DFT results

Task: estimate the HSE06 hybrid DFT result for the silver 3d5/2 core state in triclinic AgRhF6 (No. 2).
Answer: binding energy EB (E_VBM = 0) 362.78 eV

Q: What does r2SCAN meta-GGA give for the Ti 2p core level of geikielite (MgTiO3) (R-3) (reference: titanium, in space group 194)?
A: The binding energy EB (E_VBM = 0) is 454.89 eV, the XPS chemical shift is 1.09 eV, the initial-state shift is -1.00 eV and the relaxation contribution to the binding energy shift is 2.09 eV.